DFT results

| formula | system | theory | remark | result |
|---|---|---|---|---|
| 2H-MoS2 | Nb-O pair (Nb_Mo–O_S), 2H polytype, at the measured lattice, charge -1, atom: Mo with 1 O at 2.07 Å and 5 S at 2.39 to 2.41 Å, 2.1 Å from the defect | r²SCAN ΔSCF | such values missed their lab check, which had only other elements | Mo 3d core-level shift (CLS) referenced to the ideal bulk crystal -0.27 eV; initial-state Mo 3d binding-energy shift with respect to the pristine crystal -0.26 eV; core-hole screening component of the molybdenum 3d XPS chemical shift vs. the defect-free crystal -0.01 eV |
| 2H-WS2 | Mo-vacancy pair (Mo_W–Vac_S), 2H polytype, at the measured lattice, charge 0, atom: Mo with 5 S at 2.37 to 2.40 Å and 2 W at 3.03 Å, part of the defect | HSE06 ΔSCF on r²SCAN geometries | such values missed their lab check, which had only other elements | ΔE_B(Mo 3d) relative to Mo_W (q = 0) -0.07 eV |